With rev-vdW-DF2, we obtain for Se_I (site 2 of 3) in La6Ge3I5 [P-1, no. 2] (1-in-10 replacement) (remark: doubtful: it includes the strain energy of another functional's geometry) a substitution energy of 0.5 eV.
Calculations on Rb_Cs in cubic CsK2Sb (1-in-8 replacement) with LAK (remark: doubtful: it includes the strain energy of another functional's geometry) yield a substitution energy of 0.1 eV.